DFT results

BaPdZn<sub>2</sub> in R-3m, +3.6% biaxial strain in the (0001) plane, other dimensions held | OFR2 | density of states within about 0.2 eV of the Fermi level: 0.559 states/eV per atom | mean Fermi velocity: 5.206 10⁵ m/s | energy relative to the unstrained cell: 28.21 meV/atom | mean in-plane stress, positive in tension: 5.124 GPa